Computed values

Crystal, Space group, Method, Nearest-neighbour Fe–O distance [Å], Nearest-neighbour Tm–O distance [Å]
TmFe2O4, R-3m, r²SCAN, 1.96, 2.23